MnFe₂Pt₂Ni₇ (Pmmm, #47), +1% [001] uniaxial strain by PET-OMat-S (machine-learned potential) → volume 12.1 Å³ per atom
PbZnSSe (P4/mmm, #123) by PET-OMat-S (machine-learned potential) → volume 23.8 Å³ per atom